Calculated properties

According to HSE06 ΔSCF on r2SCAN+rVV10 geometries, a surface O atom (bonded to 3 La, and to Al of the adsorbate; 0.3 Å below the adsorbate-free surface's top heavy atom) beside the adsorbed product of the step O-AlCl2* + H2O → O-AlCl(OH)* + HCl (earlier: AlCl3 monomer binds at O-H and loses Cl as HCl) on hydroxylated (0001) slab of hexagonal La2O3 (OH coverage: 10.0 nm⁻²) (θ = 0.83 nm⁻²) (remark: its lab check passed, but had no case like this; one of several forms of this termination; the surface is metastable, as it has a lower form; the substrate's O line converged slowly; the product may have lower forms; a little less sure, as it converged slowly) has a core-level O 1s binding-energy shift (relative to the substrate's own line) of 0.77 eV.